According to r2SCAN+U, Zn3Co2MnO6 (Pm) has a B0 of 142 GPa.
At the r2SCAN level, SrZrO3 (C2221) shows a mass density of 5.06 g cm⁻³, an E_compound − E_competing phases of 159 meV per atom and a cohesive energy (E_coh) of 6.63 eV atom⁻¹. In the lab, SrZrO3 (Pnma) shows a density of 5.48 g/cm³.
According to r2SCAN+rVV10, Cu2Se3 (P2/m) has a mass density of 6.11 g cm⁻³, an E_compound − E_competing phases of 14 meV per atom, a cohesive energy (E_coh) of 3.42 eV atom⁻¹ and an electronic DOS g(EF) of 0.43 per eV per atom.
At the r2SCAN+DMFT at 600 K with a fixed double counting level, Pd2CoGe (I4/mmm) (double counting: fixed, bands: r2scan, kelvin: 600) shows a minimum of the magnetic-ion character at the VBM and at the CBM (DMFT, 0 if gapless or if the gap is set by a wide band) of 0.00 %.
At the r2SCAN+rVV10 level, MnNiS₂ (Pnnm) shows an atomic volume of 15.3 Å3/atom.
According to r2SCAN, Pd8Be7 (Pm-3m) has a formation energy from the elements of -0.57 eV atom⁻¹.
At the r2SCAN level, InAlO (Cc) (no spin) shows a formation energy from the elements of -1.77 eV atom⁻¹.
According to DD-RSH-CAM, magnesium cyanamide (MgCN₂) (Pnma) has a calculated E_gap of 7.30 eV.
At the r2SCAN level, Ge2RuO6 (P-31m) (remark: the magnetic order is undecided) shows a largest atomic magnetic moment of 1.12 Bohr magnetons, a μ0M of 0.00 T and a magnitude of the spin polarisation P at the Fermi energy of 0.00 %.
At the r2SCAN+U level, ferric vanadate (FeVO₄) (Pc) shows a shear modulus of elasticity of 61 GPa and a Young's modulus (Y) of 157 GPa.
According to r2SCAN, Al₇C (P3) has a magnetic moment of 0.00 μB per atom.
According to r2SCAN, harmonic, H₆SrTa₂ (Cc) has a softest optical mode frequency at the Γ point (r2SCAN, negative for an unstable mode) of 40 cm^-1, a highest optical phonon frequency at the Gamma point calculated with r2SCAN without LO/TO splitting of 1805 cm^-1, an ω_min at cell-doubling q-points (r2SCAN, negative if imaginary) of -154 cm^-1, a r2SCAN imaginary soft-mode frequency (most negative value, 0 if none) of -154 cm^-1 and a phonon cutoff frequency from r2SCAN of 1805 cm^-1.